Computed values

saddle point for the gas-phase Ti(OH)Br$_{3}$ + H$_{2}$O → Ti(OH)$_{2}$Br$_{2}$ + HBr protonolysis reaction, reaction path with spin multiplicity 1 | ωB97X-D3(BJ) | length of the forming H–Br bond: 1.61 Å | Mayer bond index for the forming H-Br bond: 0.62
a-InGaO (In:Ga = 1:2), In atom (with a share of the trapped electrons; neighbours O at 2.20, 2.26, 2.35, 2.48 and 2.64 Å; nearest metal In at 3.08 Å; 2.53 Å from the defect) at interstitial H (charge -1; as a hydroxyl; nearest metals Ga at 2.3 Å, Ga at 2.5 Å, In at 2.5 Å, Ga at 2.9 Å and In at 3.0 Å) | HSE06 on r2SCAN geometries (remark: such values missed their lab check, which had only other elements; a learned potential made the glass; metals trap two of the electrons, and in HSE06 such forms are almost never as stable as charge +1; includes a lasting rearrangement of the glass) | ¹¹⁵In NQCC (C_Q): -345 MHz | asymmetry parameter of the nuclear quadrupole interaction: 0.52